Simulation summary

DFT-r2SCAN run on VMo6S8 (P1) finished: volume = 18.0 Å³ per atom
DFT-PBEsol run on CaHf4CN4 (R-3m) finished: volume = 12.1 Å³ per atom
DFT-r2SCAN run on CoNi2N (Cmmm) finished: volume = 10.0 Å³ per atom
DFT-r2SCAN run on Zr4AgHg3 (I4/mmm) finished: volume = 21.0 Å³ per atom
DFT-r2SCAN run on MgCo2Ge2 (I4/mmm) finished: volume = 14.7 Å³ per atom
DFT-r2SCAN run on RuZn2H6 (R-3) finished: volume = 9.3 Å³ per atom
DFT-r2SCAN run on VRu2 (Immm) finished: volume = 13.5 Å³ per atom
DFT-r2SCAN run on K3C6O2N8H (C2/c) finished: volume = 12.6 Å³ per atom
DFT-r2SCAN run on Ag3As2O7 (Pnma) finished: volume = 14.4 Å³ per atom
DFT-HSE06 run on Cs5Ti4O6F9 (P63/mmc), spin polarisation off finished: volume = 16.1 Å³ per atom
r²SCAN+rVV10 run on KZr5N5 (P4/nmm) finished: volume = 17.7 Å³ per atom
r²SCAN+U run on V7SiO20 (P-1) finished: volume = 13.8 Å³ per atom